r2SCAN+rVV10 + harmonic transition-state theory on rescaled r2SCAN geometries and vibrations run on V (Im-3m), N migration by the interstitial mechanism, under 1 bar each of NH3 and H2, as if the solution stayed dilute and no compound formed (remark: the same calculation in r2SCAN missed its lab check on diffusivities; run without spin, though r2SCAN would give the crystal moments; beyond the dilute limit, so only a formal value) finished: log₁₀ of the permeability Φ (atoms m⁻¹ s⁻¹) at 100 °C = 40.4, log₁₀ of the permeability Φ (atoms m⁻¹ s⁻¹) at 400 °C = 33.0, log₁₀ of the permeability Φ (atoms m⁻¹ s⁻¹) at 800 °C = 29.8
PBEsol + harmonic transition-state theory on rescaled r2SCAN geometries and vibrations run on ScAl (Pm-3m), Oᵢ migration, exposed to H₂O and H₂ at 1 bar each, extrapolated from infinite dilution, ignoring compound formation (remark: not checked against measurements; beyond the dilute limit, so only a formal value) finished: log₁₀ of the permeability Φ (atoms m⁻¹ s⁻¹) at 100 °C = 22.4, log₁₀ of the permeability Φ (atoms m⁻¹ s⁻¹) at 400 °C = 21.6, log₁₀ of the permeability Φ (atoms m⁻¹ s⁻¹) at 800 °C = 21.4
RPBE + harmonic transition-state theory run on Co (Fm-3m), Oᵢ migration, ferromagnetic, H₂O and H₂ partial pressures of 1 bar each, assuming a dilute solution and no compound formation (remark: this method missed its lab check on diffusivities) finished: log₁₀ of the permeability Φ (atoms m⁻¹ s⁻¹) at 100 °C = -23.4, log₁₀ of the permeability Φ (atoms m⁻¹ s⁻¹) at 400 °C = -3.8, log₁₀ of the permeability Φ (atoms m⁻¹ s⁻¹) at 800 °C = 5.4
r2SCAN+rVV10 + harmonic transition-state theory on rescaled r2SCAN geometries and vibrations run on CuAl₂ (I4/mcm), Brᵢ migration, along the fastest direction [001], p(Br₂) = 1 bar, assuming a dilute solution and no compound formation (remark: not checked against measurements; the small cell strains the interstitial, raising its energy; the small cell strains the saddle, raising its energy; the whole cell distorts at a saddle, so it may depend much on the cell's size; one saddle of the network is mostly a move of host atoms, with an assumed prefactor; one hop wasn't confirmed by a DFT saddle, so a barrier may be higher) finished: log₁₀ of the permeability Φ (atoms m⁻¹ s⁻¹) at 100 °C = -32.8, log₁₀ of the permeability Φ (atoms m⁻¹ s⁻¹) at 400 °C = -10.2, log₁₀ of the permeability Φ (atoms m⁻¹ s⁻¹) at 800 °C = 0.3
RPBE + harmonic transition-state theory on rescaled r2SCAN geometries and vibrations run on TiSi (Pnma), Fᵢ migration, along [010], the fastest diffusion direction, p(HF) = p(H₂) = 1 bar, assuming a dilute solution and no compound formation (remark: not checked against measurements) finished: log₁₀ of the permeability Φ (atoms m⁻¹ s⁻¹) at 100 °C = -27.1, log₁₀ of the permeability Φ (atoms m⁻¹ s⁻¹) at 400 °C = -7.3, log₁₀ of the permeability Φ (atoms m⁻¹ s⁻¹) at 800 °C = 2.0
PBEsol + harmonic transition-state theory on rescaled r2SCAN geometries and vibrations run on Ru (P6₃/mmc), Hᵢ migration, tunneling neglected, along the fastest direction [001], p(H₂) = 1 bar, assuming a dilute solution and no compound formation (remark: the same calculation in r2SCAN missed its lab check on activation energies) finished: log₁₀ of the permeability Φ (atoms m⁻¹ s⁻¹) at 100 °C = 9.2, log₁₀ of the permeability Φ (atoms m⁻¹ s⁻¹) at 400 °C = 13.6, log₁₀ of the permeability Φ (atoms m⁻¹ s⁻¹) at 800 °C = 15.7
r2SCAN + harmonic transition-state theory run on RuO2 (P42/mnm), H migration by the interstitial mechanism, no tunneling, in the fastest direction, along [001], under 1 bar of H2, as if the solution stayed dilute and no compound formed (remark: not checked against measurements; run without spin, though r2SCAN would give the crystal moments; beyond the dilute limit, so only a formal value) finished: log₁₀ of the permeability Φ (atoms m⁻¹ s⁻¹) at 100 °C = 10.7
r2SCAN + harmonic transition-state theory run on RuAl (Pm-3m), Clᵢ migration, exposed to HCl and H₂ at 1 bar each, extrapolated from infinite dilution, ignoring compound formation (remark: not checked against measurements; the small cell strains the saddle, raising its energy) finished: log₁₀ of the permeability Φ (atoms m⁻¹ s⁻¹) at 100 °C = -77.9, log₁₀ of the permeability Φ (atoms m⁻¹ s⁻¹) at 400 °C = -35.5, log₁₀ of the permeability Φ (atoms m⁻¹ s⁻¹) at 800 °C = -15.7
RPBE + harmonic transition-state theory on rescaled r2SCAN geometries and vibrations run on Al₃Sc (Pm-3m), Clᵢ migration, Cl₂ pressure of 1 bar, dilute limit assumed, compound phases excluded (remark: not checked against measurements) finished: log₁₀ of the permeability Φ (atoms m⁻¹ s⁻¹) at 100 °C = -34.8, log₁₀ of the permeability Φ (atoms m⁻¹ s⁻¹) at 400 °C = -11.3, log₁₀ of the permeability Φ (atoms m⁻¹ s⁻¹) at 800 °C = -0.3
r2SCAN + harmonic transition-state theory on rescaled RPBE geometries and vibrations run on Fe (Im-3m), Cᵢ migration, ferromagnetic, CH₄ and H₂ partial pressures of 1 bar each, assuming a dilute solution and no compound formation (remark: the same calculation in RPBE missed its lab check on diffusivities; this functional tends to overestimate metals' moments; beyond the dilute limit, so only a formal value) finished: log₁₀ of the permeability Φ (atoms m⁻¹ s⁻¹) at 800 °C = 16.6
r2SCAN+rVV10 + harmonic transition-state theory on rescaled r2SCAN geometries and vibrations run on CoAl (Pm-3m), S migration by the interstitial mechanism, under 1 bar of S2, as if the solution stayed dilute and no compound formed (remark: not checked against measurements; run without spin, though r2SCAN would give the crystal moments; the small cell strains the interstitial, raising its energy; the small cell strains the saddle, raising its energy) finished: log₁₀ of the permeability Φ (atoms m⁻¹ s⁻¹) at 100 °C = -62.2, log₁₀ of the permeability Φ (atoms m⁻¹ s⁻¹) at 400 °C = -26.7, log₁₀ of the permeability Φ (atoms m⁻¹ s⁻¹) at 800 °C = -10.2
RPBE + harmonic transition-state theory on rescaled r2SCAN geometries and vibrations run on CoSi (P2₁3), Fᵢ migration, F₂ pressure of 1 bar, dilute limit assumed, compound phases excluded (remark: not checked against measurements) finished: log₁₀ of the permeability Φ (atoms m⁻¹ s⁻¹) at 100 °C = -29.0, log₁₀ of the permeability Φ (atoms m⁻¹ s⁻¹) at 400 °C = -7.9, log₁₀ of the permeability Φ (atoms m⁻¹ s⁻¹) at 800 °C = 2.0
r2SCAN + harmonic transition-state theory run on TiN (Fm-3m), Iᵢ migration, at rest I takes a site of N and pushes that atom out, under 1 bar of I2, as if the solution stayed dilute and no compound formed (remark: not checked against measurements; the small cell strains the interstitial, raising its energy; the small cell strains the saddle, raising its energy; a lower path may have been missed) finished: log₁₀ of the permeability Φ (atoms m⁻¹ s⁻¹) at 100 °C = -237.2, log₁₀ of the permeability Φ (atoms m⁻¹ s⁻¹) at 400 °C = -123.7, log₁₀ of the permeability Φ (atoms m⁻¹ s⁻¹) at 800 °C = -71.0
PBEsol + harmonic transition-state theory on rescaled r2SCAN geometries and vibrations run on W (Im-3m), S migration by the interstitial mechanism, under 1 bar of S2, as if the solution stayed dilute and no compound formed (remark: not checked against measurements; the barrier differs much at the rougher settings that chose the path) finished: log₁₀ of the permeability Φ (atoms m⁻¹ s⁻¹) at 100 °C = -52.9, log₁₀ of the permeability Φ (atoms m⁻¹ s⁻¹) at 400 °C = -21.8, log₁₀ of the permeability Φ (atoms m⁻¹ s⁻¹) at 800 °C = -7.3
r2SCAN+rVV10 + harmonic transition-state theory on rescaled r2SCAN geometries and vibrations run on IrAl (Pm-3m), Pᵢ migration, P2 pressure of 1 bar, dilute limit assumed, compound phases excluded (remark: not checked against measurements; the real crystal is probably full of vacancies, unlike this ideal one; the small cell strains the interstitial, raising its energy; the small cell strains the saddle, raising its energy) finished: log₁₀ of the permeability Φ (atoms m⁻¹ s⁻¹) at 100 °C = -71.2, log₁₀ of the permeability Φ (atoms m⁻¹ s⁻¹) at 400 °C = -31.6, log₁₀ of the permeability Φ (atoms m⁻¹ s⁻¹) at 800 °C = -13.2
RPBE + harmonic transition-state theory on rescaled r2SCAN geometries and vibrations run on NiSi (Pnma), Clᵢ migration, parallel to [010], the direction of highest diffusivity, in 1 bar HCl + 1 bar H₂, treated as a dilute solid solution with no compound phases, at equilibrium Cl replaces one Si and pushes it off its site (remark: not checked against measurements; the small cell strains the interstitial, raising its energy; the small cell strains the saddle, raising its energy; one saddle of the network is mostly a move of host atoms, with an assumed prefactor; an unconverged hop may be higher; a lower path may have been missed; reaching this path from the most stable site may cost more) finished: log₁₀ of the permeability Φ (atoms m⁻¹ s⁻¹) at 100 °C = -76.7, log₁₀ of the permeability Φ (atoms m⁻¹ s⁻¹) at 400 °C = -34.8, log₁₀ of the permeability Φ (atoms m⁻¹ s⁻¹) at 800 °C = -15.3
r2SCAN+rVV10 + harmonic transition-state theory on rescaled r2SCAN geometries and vibrations run on Cu (Fm-3m), Pᵢ migration, P2 pressure of 1 bar, dilute limit assumed, compound phases excluded (remark: not checked against measurements) finished: log₁₀ of the permeability Φ (atoms m⁻¹ s⁻¹) at 100 °C = -10.1, log₁₀ of the permeability Φ (atoms m⁻¹ s⁻¹) at 400 °C = 2.5, log₁₀ of the permeability Φ (atoms m⁻¹ s⁻¹) at 800 °C = 8.4
RPBE + harmonic transition-state theory on rescaled r2SCAN geometries and vibrations run on RhAl (Pm-3m), Fᵢ migration, F₂ pressure of 1 bar, dilute limit assumed, compound phases excluded (remark: not checked against measurements) finished: log₁₀ of the permeability Φ (atoms m⁻¹ s⁻¹) at 100 °C = -4.0, log₁₀ of the permeability Φ (atoms m⁻¹ s⁻¹) at 400 °C = 5.9, log₁₀ of the permeability Φ (atoms m⁻¹ s⁻¹) at 800 °C = 10.5
PBEsol + harmonic transition-state theory on rescaled r2SCAN geometries and vibrations run on TaN (P-62m), Oᵢ migration, via kick-out of N by O, along the fastest direction [001], p(H₂O) = p(H₂) = 1 bar, assuming a dilute solution and no compound formation (remark: not checked against measurements; a lower path may have been missed) finished: log₁₀ of the permeability Φ (atoms m⁻¹ s⁻¹) at 100 °C = -47.2, log₁₀ of the permeability Φ (atoms m⁻¹ s⁻¹) at 400 °C = -16.8, log₁₀ of the permeability Φ (atoms m⁻¹ s⁻¹) at 800 °C = -2.6
RPBE + harmonic transition-state theory on rescaled r2SCAN geometries and vibrations run on Rh (Fm-3m), Pᵢ migration, P2 pressure of 1 bar, dilute limit assumed, compound phases excluded (remark: not checked against measurements; the small cell strains the saddle, raising its energy) finished: log₁₀ of the permeability Φ (atoms m⁻¹ s⁻¹) at 100 °C = -8.0, log₁₀ of the permeability Φ (atoms m⁻¹ s⁻¹) at 400 °C = 3.4, log₁₀ of the permeability Φ (atoms m⁻¹ s⁻¹) at 800 °C = 8.7
r2SCAN+rVV10 + harmonic transition-state theory on rescaled r2SCAN geometries and vibrations run on TiAl (P4/mmm), Pᵢ migration, along the fastest direction [001], p(P2) = 1 bar, assuming a dilute solution and no compound formation (remark: not checked against measurements; run without spin, though r2SCAN would give the crystal moments) finished: log₁₀ of the permeability Φ (atoms m⁻¹ s⁻¹) at 100 °C = -3.1, log₁₀ of the permeability Φ (atoms m⁻¹ s⁻¹) at 400 °C = 6.4, log₁₀ of the permeability Φ (atoms m⁻¹ s⁻¹) at 800 °C = 10.8
r2SCAN+rVV10 + harmonic transition-state theory on rescaled r2SCAN geometries and vibrations run on Ta₂N (P-31m), Oᵢ migration, highest-D direction, (001) in-plane, exposed to H₂O and H₂ each at 1 bar, Henrian behavior and no compound precipitation assumed (remark: not checked against measurements) finished: log₁₀ of the permeability Φ (atoms m⁻¹ s⁻¹) at 100 °C = -2.8, log₁₀ of the permeability Φ (atoms m⁻¹ s⁻¹) at 400 °C = 7.3, log₁₀ of the permeability Φ (atoms m⁻¹ s⁻¹) at 800 °C = 12.1
r2SCAN + harmonic transition-state theory run on Ir (Fm-3m), Nᵢ migration, N₂ pressure of 1 bar, dilute limit assumed, compound phases excluded (remark: this method missed its lab check on diffusivities) finished: log₁₀ of the permeability Φ (atoms m⁻¹ s⁻¹) at 100 °C = -52.5, log₁₀ of the permeability Φ (atoms m⁻¹ s⁻¹) at 400 °C = -21.0, log₁₀ of the permeability Φ (atoms m⁻¹ s⁻¹) at 800 °C = -6.3
PBEsol + harmonic transition-state theory on rescaled r2SCAN geometries and vibrations run on Mo (Im-3m), Clᵢ migration, Cl₂ pressure of 1 bar, dilute limit assumed, compound phases excluded (remark: not checked against measurements) finished: log₁₀ of the permeability Φ (atoms m⁻¹ s⁻¹) at 100 °C = -62.9, log₁₀ of the permeability Φ (atoms m⁻¹ s⁻¹) at 400 °C = -27.1, log₁₀ of the permeability Φ (atoms m⁻¹ s⁻¹) at 800 °C = -10.5
r2SCAN+rVV10 + harmonic transition-state theory on rescaled r2SCAN geometries and vibrations run on TaB₂ (P6/mmm), Hᵢ migration, over-barrier hopping only, fastest axis, (001) in-plane, in H₂ at 1 bar, treated as a dilute solid solution with no compound precipitating (remark: not checked against measurements; the real crystal is probably full of vacancies, unlike this ideal one) finished: log₁₀ of the permeability Φ (atoms m⁻¹ s⁻¹) at 100 °C = -23.1, log₁₀ of the permeability Φ (atoms m⁻¹ s⁻¹) at 400 °C = -4.4, log₁₀ of the permeability Φ (atoms m⁻¹ s⁻¹) at 800 °C = 4.3
r2SCAN + harmonic transition-state theory run on Pt (Fm-3m), Cl migration by the interstitial mechanism, under 1 bar each of HCl and H2, as if the solution stayed dilute and no compound formed (remark: not checked against measurements; run without spin, though r2SCAN would give the crystal moments; the small cell strains the interstitial, raising its energy; the small cell strains the saddle, raising its energy) finished: log₁₀ of the permeability Φ (atoms m⁻¹ s⁻¹) at 100 °C = -80.7, log₁₀ of the permeability Φ (atoms m⁻¹ s⁻¹) at 400 °C = -37.0, log₁₀ of the permeability Φ (atoms m⁻¹ s⁻¹) at 800 °C = -16.7
RPBE + harmonic transition-state theory on rescaled r2SCAN geometries and vibrations run on Ag (Fm-3m), Oᵢ migration, exposed to H₂O and H₂ at 1 bar each, extrapolated from infinite dilution, ignoring compound formation (remark: the same calculation in r2SCAN missed its lab check on diffusivities) finished: log₁₀ of the permeability Φ (atoms m⁻¹ s⁻¹) at 100 °C = -21.1, log₁₀ of the permeability Φ (atoms m⁻¹ s⁻¹) at 400 °C = -2.4, log₁₀ of the permeability Φ (atoms m⁻¹ s⁻¹) at 800 °C = 6.3
PBEsol + harmonic transition-state theory on rescaled r2SCAN geometries and vibrations run on IrSi (Pnma), N migration by the interstitial mechanism, in the fastest direction, along [010], under 1 bar of N2, as if the solution stayed dilute and no compound formed (remark: not checked against measurements; reaching this path from the most stable site may cost more) finished: log₁₀ of the permeability Φ (atoms m⁻¹ s⁻¹) at 100 °C = -19.9, log₁₀ of the permeability Φ (atoms m⁻¹ s⁻¹) at 400 °C = -3.2, log₁₀ of the permeability Φ (atoms m⁻¹ s⁻¹) at 800 °C = 4.6
r2SCAN+rVV10 + harmonic transition-state theory on rescaled r2SCAN geometries and vibrations run on TiAl₃ (I4/mmm), Clᵢ migration, along the fastest axis, which lies in the (001) plane, Cl₂ pressure of 1 bar, dilute-solution approximation, ignoring compound phases (remark: not checked against measurements) finished: log₁₀ of the permeability Φ (atoms m⁻¹ s⁻¹) at 100 °C = -34.8, log₁₀ of the permeability Φ (atoms m⁻¹ s⁻¹) at 400 °C = -11.5, log₁₀ of the permeability Φ (atoms m⁻¹ s⁻¹) at 800 °C = -0.6
r2SCAN+rVV10 + harmonic transition-state theory on rescaled r2SCAN geometries and vibrations run on Ni2Al3 (P-3m1), C migration by the interstitial mechanism, in the fastest direction, within the (001) plane, under 1 bar each of CH4 and H2, as if the solution stayed dilute and no compound formed (remark: not checked against measurements) finished: log₁₀ of the permeability Φ (atoms m⁻¹ s⁻¹) at 100 °C = -29.6, log₁₀ of the permeability Φ (atoms m⁻¹ s⁻¹) at 400 °C = -4.0, log₁₀ of the permeability Φ (atoms m⁻¹ s⁻¹) at 800 °C = 8.1
PBEsol + harmonic transition-state theory on rescaled r2SCAN geometries and vibrations run on Ni₃Al (Pm-3m), Fᵢ migration, exposed to HF and H₂ at 1 bar each, extrapolated from infinite dilution, ignoring compound formation (remark: not checked against measurements; run without spin, though r2SCAN would give the crystal moments) finished: log₁₀ of the permeability Φ (atoms m⁻¹ s⁻¹) at 100 °C = -38.3, log₁₀ of the permeability Φ (atoms m⁻¹ s⁻¹) at 400 °C = -13.4, log₁₀ of the permeability Φ (atoms m⁻¹ s⁻¹) at 800 °C = -1.8
RPBE + harmonic transition-state theory on rescaled r2SCAN geometries and vibrations run on NiAl (Pm-3m), Clᵢ migration, exposed to HCl and H₂ at 1 bar each, extrapolated from infinite dilution, ignoring compound formation (remark: not checked against measurements; the small cell strains the interstitial, raising its energy; the small cell strains the saddle, raising its energy) finished: log₁₀ of the permeability Φ (atoms m⁻¹ s⁻¹) at 100 °C = -72.6, log₁₀ of the permeability Φ (atoms m⁻¹ s⁻¹) at 400 °C = -32.5, log₁₀ of the permeability Φ (atoms m⁻¹ s⁻¹) at 800 °C = -13.8